| compound | case | method | remark | d_min(H_molecule–Si_surface) [Å] | height of the precursor Ru atom above the topmost heavy atom of the undisturbed layer [Å] | net Bader charge of the adsorbed molecule [e] |
|---|---|---|---|---|---|---|
| methylated amorphous SiO2 (a model of SiOCH), with 2.8 Si-CH3 and 1.4 OH per nm² | (benzene)(1,3-cyclohexadiene)ruthenium adsorbed on a full inhibitor layer of acetic acid (bound by AcOH + OH* → C2H3O2* + H2O; 0.7 per nm²), 1.45 nm² cell | r2SCAN+rVV10 | one patch of a glass that a learned potential made; the slab may have a lower form | 3.00 | 1.1 | 0.01 |